Simulation summary

| Compound | Symmetry | Functional | V/N [Å³ per atom] |
|---|---|---|---|
| Hg₂Ba₄CoCuO₈ | #139 | PET-OMat-S (machine-learned potential) | 19.1 |